First-principles data

bare Rh(111), Cl atom (in Cl3Hf; bonded to Hf) of the adsorbed product of the step HfCl4 → HfCl3* + Cl*, coverage 1.01 per nm² by r2SCAN ΔSCF on r2SCAN+rVV10 geometries (remark: its lab check passed, but had no case like this; the product may have lower forms) => core-level Cl 2p3/2 binding energy (from the Fermi level, calibrated to one measured line) 198.52 eV